Calculated properties

amorphous InGaZnO4 (cooled at 270 K/ps), O atom (neighbours Zn at 1.98 Å (which has 4 O), Zn at 1.99 Å (5 O), In at 2.04 Å (4 O), Zn at 2.18 Å (4 O); 3.21 Å from the defect) at an O vacancy (charge +2; the missing O was bonded to 2 In and 1 Ga; nearest metals Ga at 1.9 Å, In at 2.4 Å, In at 2.6 Å, Ga at 3.5 Å and Ga at 3.5 Å); HSE06 ΔSCF on r²SCAN geometries (remark: not checked against measurements; a learned potential made the glass; without the cell's charged background, about 0.2 eV higher per unit of positive charge); O 1s core-level binding energy shift relative to the O average in the defect-free film 0.11 eV